First-principles data

Mg23Al30 in R-3, (0001) surface, ending in 3 Al over Mg | r2SCAN | work function Φ: 3.95 eV
BaAl4(001) in I4/mmm, a half-occupied layer of Ba termination above Al | r2SCAN | work function Φ: 2.24 eV
Ni3InN in Pm-3m, (111) surface, ending in Ni3In over N | r2SCAN | work function Φ: 4.89 eV
YPdSn(11-21) in P-62m, 2 Pd termination above 2 Y | r2SCAN | work function Φ: 3.57 eV
NiAs-type IrSn(0001) in P6_3/mmc, a half-occupied layer of Ir termination above Sn | r2SCAN | work function Φ: 3.77 eV
TiP2 (titanium diphosphide) in Pnma, (100) surface plane, P termination above P and Ti | r2SCAN | work function Φ: 4.95 eV
CaZnSi(0001) in P6_3/mmc, ZnSi termination above Ca | r2SCAN | work function Φ: 5.18 eV
ScRhAu2(001) in P4/mmm, ScRh termination above 2 Au | r2SCAN | work function Φ: 4.09 eV
Mg4PdPt2Ag(01-12) in R-3m, a half-occupied layer of PdAg termination above 2 Mg | r2SCAN | work function Φ: 3.84 eV
ScRuSn(103) in I4/mmm, Sn termination above Ru | r2SCAN | work function Φ: 4.22 eV
Ti3O(0001) in P312, a half-occupied layer of O termination above 3 Ti | r2SCAN | work function Φ: 3.99 eV
La2YSi2 in P4/mbm, (100) surface, ending in half a plane of Y over Si | r2SCAN | work function Φ: 3.14 eV
ZrIrSn in P-62m, (11-21) surface, ending in Ir over Sn | r2SCAN | work function Φ: 4.49 eV
Er2Rh3Si(10-11) in R-3m, Er termination above Rh2Si | r2SCAN | work function Φ: 2.35 eV
Hf2Ni3Rh3(112) in Pmmm, Hf2Ni3Rh3 termination above Hf2Ni3Rh3 | r2SCAN | work function Φ: 4.57 eV
PrOs4B4(110) in P4_2/n, Pr termination above B | r2SCAN | work function Φ: 2.19 eV